Calculated properties

GGA-PBE run on HfZrO4 (space group P21/m) finished: shortest nearest-neighbor distance = 2.070 angstrom
GGA-PBE run on Mg2Ti3O8 (magnesium titanium oxide) (space group C2/m) finished: shortest nearest-neighbor distance = 1.902 angstrom
GGA-PBE run on Cd3ZnSe2Te2 (space group Cm) finished: shortest nearest-neighbor distance = 2.488 angstrom
GGA-PBEsol run on In3Al2GaP3As3 (space group Cm) finished: shortest nearest-neighbor distance = 2.353 angstrom
GGA-PBEsol run on Na2CdSnSe4 (sodium cadmium tin selenide) (space group C2/m) finished: shortest nearest-neighbor distance = 2.675 angstrom
GGA-PBE run on thortveitite-type cadmium pyroarsenate (space group C2/m) finished: shortest nearest-neighbor distance = 1.714 angstrom
GGA-PBE run on Cd4SeTe3 (space group Cm) finished: shortest nearest-neighbor distance = 2.717 angstrom
r²SCAN run on beta-zinc pyrovanadate finished: shortest nearest-neighbor distance = 1.700 angstrom
GGA-PBE run on Zr2Ti3N5 (zirconium titanium nitride) (space group C2/m) finished: shortest nearest-neighbor distance = 2.115 angstrom
GGA-PBEsol run on zirconium titanate (space group C2/m) finished: shortest nearest-neighbor distance = 1.892 angstrom
GGA-PBEsol run on HfMoAs4 (space group Cm) finished: shortest nearest-neighbor distance = 2.460 angstrom
GGA-PBEsol run on LiSbS2 (space group C2/c) finished: shortest nearest-neighbor distance = 2.616 angstrom
r²SCAN run on Li4NH (space group I41/a), (001) surface, 4.9 Å film (remark: doubtful) finished: shortest nearest-neighbor distance = 1.846 angstrom
GGA-PBEsol run on CoAl (space group C2/m) finished: shortest nearest-neighbor distance = 2.449 angstrom
GGA-PBEsol run on RuCoGeSi (space group P2_1) finished: shortest nearest-neighbor distance = 2.343 angstrom
r²SCAN run on B3Al2As5 (space group C2) finished: shortest nearest-neighbor distance = 2.098 angstrom
GGA-PBEsol run on Li9Al4 (space group C2/m) finished: shortest nearest-neighbor distance = 2.681 angstrom
GGA-PBE run on monoclinic Ba2BiTaO6 finished: shortest nearest-neighbor distance = 2.008 angstrom
r²SCAN run on In2GaAlSb4 (indium gallium aluminum antimonide) (space group Cm) finished: shortest nearest-neighbor distance = 2.655 angstrom
GGA-PBEsol run on Sb4SeTe5 (space group C2/m) finished: shortest nearest-neighbor distance = 2.982 angstrom
GGA-PBE run on Zn6SSe5 (space group Cm) finished: shortest nearest-neighbor distance = 2.378 angstrom
GGA-PBE run on Ni2GeSi (space group P21/m) finished: shortest nearest-neighbor distance = 2.288 angstrom
GGA-PBEsol run on La4N3H3 (space group P2/m) finished: shortest nearest-neighbor distance = 2.323 angstrom
GGA-PBEsol run on FeCoSi4 (iron cobalt silicide) (space group C2/m) finished: shortest nearest-neighbor distance = 2.297 angstrom